First-principles data

Crystal; Space group; System; Method; Average displacement of first-nearest-neighbor atoms away from the defect site [Å]; Maximum host-atom displacement Δr_max [Å]
ScInAlN3; P3m1; neutral missing indium atom, supercell size: 24 atoms; DFT-LDA; 0.094; 0.112
ScInAl2O6; R3; neutral indium antisite on the scandium site, supercell size: 40 atoms; r2SCAN meta-GGA; 0.040; 0.061
SiGe; Cm; neutral missing silicon atom (site 1 of 6), supercell size: 36 atoms; DFT (PBEsol); -0.345; 0.689
TiP; Fm-3m; neutral missing titanium atom, supercell size: 32 atoms; DFT (PBEsol); -0.091; 0.091
YNbSi4; Amm2; neutral missing yttrium atom, supercell size: 30 atoms; DFT (PBEsol); -0.127; 0.259
La2Y2Lu2O9; P3m1; neutral lutetium antisite on the lanthanum site (site 2 of 2), supercell size: 45 atoms; DFT (PBE); -0.124; 0.151
Cd5ZnS2Se4; P3m1; neutral selenium antisite on the sulfur site (site 1 of 2), supercell size: 36 atoms; r2SCAN meta-GGA; 0.085; 0.104
InGaSbBi; R3m; neutral missing antimony atom, supercell size: 28 atoms; DFT (PBEsol); -0.748; 2.955